According to PBE, ReTeMo2O12 [I4mm] has an enthalpy of formation of -1.5 eV atom⁻¹. At the PBE level, tetragonal NbTiBa2O6 [P4/mmm] (remark: doubtful: it includes the strain energy of another functional's geometry) shows an enthalpy of formation of -3.0 eV atom⁻¹. At the PBE level, cubic Ni8Hf6Be15 [Fm-3m] shows an enthalpy of formation of -0.4 eV atom⁻¹. According to PBE, tetragonal Al2Mo [I41/amd] has an enthalpy of formation of -0.2 eV atom⁻¹. At the r²SCAN level, cubic lead titanate shows an enthalpy of formation of -2.6 eV atom⁻¹. Experiment gives PbTiO3 (P4mm) a formation enthalpy of -1195 kJ/mol (298 K). At the PBE level, monoclinic BiTaAl2O8 [P2] shows an enthalpy of formation of -2.2 eV atom⁻¹. At the PET-MAD-S 1.6 (machine-learned potential) level, BaLaAg10 [Pmmm] shows an enthalpy of formation of -0.1 eV atom⁻¹. According to r²SCAN+rVV10, monoclinic ordered PbS0.25Se0.25Te0.5 [Pm] (remark: doubtful: it includes the strain energy of another functional's geometry) has an enthalpy of formation of -0.5 eV atom⁻¹. According to PET-OMat-S (machine-learned potential), Ni2RuGe [Fm-3m] has an enthalpy of formation of 0.1 eV atom⁻¹. According to PET-OMat-S+D3(BJ) (machine-learned potential), CuGa5S8 [P-42m] has an enthalpy of formation of -0.7 eV atom⁻¹. According to LDA, cubic PbKCl3 [Pm-3m] has an enthalpy of formation of -1.5 eV atom⁻¹. According to PET-OMat-S (machine-learned potential), PdAl4 [Ccce] has an enthalpy of formation of -0.2 eV atom⁻¹.